Calculated properties

According to DFT-r2SCAN, an interstitial Cu atom in neodymium phosphate (space group P6222) (remark: 4f moments left out) has a change of the cell's net moment with one Cu atom added of 1 μB.